Calculated properties

When Pt2SnBi3 in P21 is calculated with r2SCAN+rVV10, the rigidity modulus is 25 GPa and the Young's modulus (Y) is 69 GPa.

When La2TmSi2 in P4/mbm is calculated with r2SCAN+rVV10, the rigidity modulus is 48 GPa and the Young's modulus (Y) is 117 GPa.